Computed values

[PBEsol on r²SCAN geometries] NbN (P-6m2, No. 187), Be solute, chemical potentials bounded by the elemental phases or spontaneous vacancy formation, competing compounds not considered (remark: the same calculation in r2SCAN missed its lab check): equilibrium activation energy of diffusion by Nb vacancies, from its most stable site (Nb-rich) = 6.52 eV, equilibrium activation energy of diffusion by N vacancies, from its most stable site (Nb-rich) = 5.71 eV, equilibrium activation energy of diffusion by Nb vacancies, from its most stable site (N-rich) = 2.59 eV, equilibrium activation energy of diffusion by N vacancies, from its most stable site (N-rich) = 12.42 eV
[PBEsol on r²SCAN geometries] NbSi2 (P6_222, No. 180), Ag solute, chemical potentials bounded by the elemental phases or spontaneous vacancy formation, competing compounds not considered (remark: the same calculation in r2SCAN missed its lab check; this route is in doubt): equilibrium activation energy of diffusion by Nb vacancies, from its most stable site (Nb-rich) = 10.92 eV, equilibrium activation energy of diffusion by Nb vacancies, from its most stable site (Si-rich) = 6.54 eV
[optB86b-vdW on r²SCAN geometries] NbC (Fm-3m), dissolved Be, rich limits set by the pure elements or spontaneous vacancies, ignoring other compounds (remark: the same calculation in r2SCAN missed its lab check; this route is in doubt): equilibrium activation energy of diffusion by Nb vacancies, from its most stable site (Nb-rich) = 7.41 eV, equilibrium activation energy of diffusion by C vacancies, from its most stable site (Nb-rich) = 2.47 eV, equilibrium activation energy of diffusion by Nb vacancies, from its most stable site (C-rich) = 7.04 eV, equilibrium activation energy of diffusion by C vacancies, from its most stable site (C-rich) = 2.60 eV
[optB86b-vdW on r²SCAN geometries] Nb2N (P-31m, No. 162), Be solute, chemical potentials bounded by the elemental phases or spontaneous vacancy formation, competing compounds not considered (remark: the same calculation in r2SCAN missed its lab check): equilibrium activation energy of diffusion by Nb vacancies, from its most stable site (Nb-rich) = 6.67 eV, equilibrium activation energy of diffusion by Nb vacancies, from its most stable site (N-rich) = 3.73 eV